Computed values

1. La6Al2CO in Fm-3m: r2SCAN absorption of a small sphere in water (400 to 700 nm) 22 μm²/μm³, absorption of a small sphere in water (700 to 1350 nm) 3.9 μm²/μm³
2. La3AsP2 in I4/mmm: r2SCAN+rVV10 absorption of a small sphere in water (400 to 700 nm) 10 μm²/μm³, absorption of a small sphere in water (700 to 1350 nm) 4.7 μm²/μm³
3. InZnAu4 in Imma, No. 74: r2SCAN absorption of a small sphere in water (400 to 700 nm) 20 μm²/μm³, absorption of a small sphere in water (700 to 1350 nm) 2.0 μm²/μm³
4. PdIr2Sc3 in P4/mmm, No. 123: r2SCAN absorption of a small sphere in water (400 to 700 nm) 23 μm²/μm³, absorption of a small sphere in water (700 to 1350 nm) 4.8 μm²/μm³
5. AgTe2 in Pa-3, No. 205: r2SCAN+rVV10 absorption of a small sphere in water (400 to 700 nm) 19 μm²/μm³, absorption of a small sphere in water (700 to 1350 nm) 12 μm²/μm³
6. ZnSc2Y in Immm, No. 71: r2SCAN absorption of a small sphere in water (400 to 700 nm) 20 μm²/μm³, absorption of a small sphere in water (700 to 1350 nm) 6.9 μm²/μm³
7. Zn15Ag2Ca2 in R-3m, No. 166: r2SCAN absorption of a small sphere in water (400 to 700 nm) 12 μm²/μm³, absorption of a small sphere in water (700 to 1350 nm) 3.1 μm²/μm³
8. SnAg2Ca in Pmmn, No. 59: r2SCAN absorption of a small sphere in water (400 to 700 nm) 16 μm²/μm³, absorption of a small sphere in water (700 to 1350 nm) 3.2 μm²/μm³
9. YMgZr2Ir4 in R-3m: r2SCAN absorption of a small sphere in water (400 to 700 nm) 16 μm²/μm³, absorption of a small sphere in water (700 to 1350 nm) 6.1 μm²/μm³
10. CuAgS2 in Pmmm, No. 47: r2SCAN absorption of a small sphere in water (400 to 700 nm) 25 μm²/μm³, absorption of a small sphere in water (700 to 1350 nm) 17 μm²/μm³
11. GaRhMg4 in I4/mcm, No. 140: r2SCAN absorption of a small sphere in water (400 to 700 nm) 21 μm²/μm³, absorption of a small sphere in water (700 to 1350 nm) 4.2 μm²/μm³
12. V5Si3B in P6_3/mcm, No. 193: r2SCAN absorption of a small sphere in water (400 to 700 nm) 15 μm²/μm³, absorption of a small sphere in water (700 to 1350 nm) 5.2 μm²/μm³
13. Sn3CuCa2 in Pmm2, No. 25: r2SCAN absorption of a small sphere in water (400 to 700 nm) 11 μm²/μm³, absorption of a small sphere in water (700 to 1350 nm) 7.5 μm²/μm³
14. PbCd2Th in P4/mmm, No. 123: r2SCAN absorption of a small sphere in water (400 to 700 nm) 22 μm²/μm³, absorption of a small sphere in water (700 to 1350 nm) 4.2 μm²/μm³
15. Zn2Pt2Y in P2_1/m, No. 11: r2SCAN absorption of a small sphere in water (400 to 700 nm) 20 μm²/μm³, absorption of a small sphere in water (700 to 1350 nm) 5.6 μm²/μm³
16. PtLa3NTe in P2_1/m, No. 11: r2SCAN+rVV10 absorption of a small sphere in water (400 to 700 nm) 9.1 μm²/μm³, absorption of a small sphere in water (700 to 1350 nm) 12 μm²/μm³
17. ScHfNiRh in F-43m: r2SCAN absorption of a small sphere in water (400 to 700 nm) 18 μm²/μm³, absorption of a small sphere in water (700 to 1350 nm) 9.4 μm²/μm³
18. Zr2Pd2Al in P4/mbm: r2SCAN absorption of a small sphere in water (400 to 700 nm) 14 μm²/μm³, absorption of a small sphere in water (700 to 1350 nm) 4.3 μm²/μm³
19. Zr5Si3N in P6_3/mcm, No. 193: r2SCAN absorption of a small sphere in water (400 to 700 nm) 12 μm²/μm³, absorption of a small sphere in water (700 to 1350 nm) 5.5 μm²/μm³
20. SnIr2LaSb in P4/nmm, No. 129: r2SCAN absorption of a small sphere in water (400 to 700 nm) 17 μm²/μm³, absorption of a small sphere in water (700 to 1350 nm) 6.3 μm²/μm³
21. Sr3Mg2As4 in C2/m: r2SCAN+rVV10 absorption of a small sphere in water (400 to 700 nm) 3.8 μm²/μm³, absorption of a small sphere in water (700 to 1350 nm) 0.77 μm²/μm³
22. Ir2NiSc4 in R-3m, No. 166: r2SCAN absorption of a small sphere in water (400 to 700 nm) 18 μm²/μm³, absorption of a small sphere in water (700 to 1350 nm) 5.4 μm²/μm³
23. Pd2Ba3Sb4 in C2/m, No. 12: r2SCAN+rVV10 absorption of a small sphere in water (400 to 700 nm) 17 μm²/μm³, absorption of a small sphere in water (700 to 1350 nm) 6.3 μm²/μm³
24. In4PtPd3Ba2 in P-4m2, No. 115: r2SCAN absorption of a small sphere in water (400 to 700 nm) 32 μm²/μm³, absorption of a small sphere in water (700 to 1350 nm) 4.8 μm²/μm³